Computed values

body-centered cubic Li | HSE06 hybrid DFT | calculated energy gap 0.00 eV [experimental value: band gap 0 eV (bcc, a metal, no gap)]